First-principles data

Compound & Symmetry & Case & Method & Remark & Result \\
\hline
YSc2AlN4 & Pmm2 & - & PET-OMat-S (machine-learned potential) & - & ω_max(Γ) of the simulation cell 665.9 cm-1 \\
(010) Ag2O3 surface & Fdd2 & 12.8 Å thick & DFT-PBEsol & - & average nearest-neighbor distance ⟨dNN⟩ 1.970 angstrom; extent of the slab's atomic coordinates along the surface normal 11.59 angstrom; shortest interatomic distance 1.948 angstrom \\
ordered Hf0.6Ti0.4N & C2/m & - & DFT-PBE & - & ΘD (elastic) 574.6 K \\
(010) V2HfTa2C5 surface & Imm2 & 8.8 Å thick & DFT-PBE & - & E_surf 1.34 J/m2 \\
Sr2ZrSnO6 & P4/mbm & (100) surface, 11.6 Å film & DFT (r2SCAN) & - & E_surf 1.30 J/m2 \\
Sr2ZrTiO6 & I4/m & (100) surface, 8.4 Å film & DFT-PBEsol & - & E_surf 1.14 J/m2 \\
ordered InAs0.5P0.5 & P-4m2 & - & DFT (r2SCAN) & - & atomic volume 27.1 Å3/atom \\
(100) SrAg2AlSb surface & I4mm & 4.4 Å thick & PET-OMat-S (machine-learned potential) & - & E_surf 0.64 J/m2 \\
Sn2Sb2Se5 & Cm & - & PET-MAD-S 1.6 (machine-learned potential) & - & min. optical phonon freq. at Γ (imag. as negative) -86.94 cm-1 \\
(11-20) Cd5SSe2Te2 surface & R3m & 6.7 Å thick & DFT-PBEsol & - & calculated minimum direct band gap 1.412 eV \\
WTiO4 & I-4m2 & (100) surface, 5.8 Å film & WC & - & vacuum work function 3.99 eV \\
NaCu4Sb2 & R-3m & (11-20) surface, 8.6 Å film & DFT-PBE & - & average nearest-neighbor distance ⟨dNN⟩ 2.632 angstrom; extent of the slab's atomic coordinates along the surface normal 6.998 angstrom; shortest interatomic distance 2.463 angstrom \\
MnGeCl6 & R3 & - & DFT (LDA) & - & net magnetization 0.62 μ_B/atom \\
In4Se3 & Pnnm & - & WC & doubtful: it includes the strain energy of another functional's geometry & ΔHf -0.40 eV/atom \\
Co2FeAl & Fm-3m & neutral Fe vacancy, 32-atom cell & DFT-PBEsol & - & net spin magnetisation per cell 32.63 μB; max. atomic spin moment ms 2.729 μB \\
Ge6Si & C2/m & - & DFT (LDA) & doubtful: it includes the strain energy of another functional's geometry & ΔHf 0.04 eV/atom \\